Calculated properties

Compound; Symmetry; Method; Result
Sn3PbGe4Si4; Cm; r²SCAN; volume 25.9 Å³ per atom
Y2GeSnO7; Cm; GGA-PBE; bulk modulus 101 GPa